free-standing (-111) slab of monoclinic (P21/c) Hf0.5Zr0.5O2 with 8 cation layers, Hf and Zr alternating plane by plane, 4 surface O swapped for 2 F apiece on each side of a cell of area 44 Å² | r²SCAN+rVV10 (remark: not checked against measurements) | tensile (+) or compressive (−) surface stress along the cell's 6.73 Å axis -0.52 N/m | diagonal component of the surface stress tensor perpendicular to the 6.73 Å lattice vector (tension taken as positive) -1.47 N/m | magnitude of the surface shear stress along the 6.73 Å cell edge 0.58 N/m